First-principles data

According to r2SCAN+rVV10, the reaction H2 → H* + H* (dissociative adsorption) on bare GaAs(110) surface (1.35 nm² surface cell) has a length of the new H-As bond in the product of 1.56 Å and a length of the new H-Ga bond in the product of 1.55 Å.

According to r2SCAN+rVV10, the reaction H2O → OH* + H* (dissociative adsorption) on bare InAs(110) surface (1.57 nm² surface cell) has a length of the new H-As bond in the product of 1.52 Å and a length of the new O-In bond in the product of 2.01 Å.